Computed values

crystal, symmetry, method, lattice constant a [angstrom], measured
L12 uranium trialuminide, -, DFT-PBE, 4.273, a = 4.29 Å (cP4)
sodium hydride (NaH), "Fm-3m, no. 225", DFT (LDA), 4.691, "a = 4.88 Å (rock salt, X-ray diffraction)"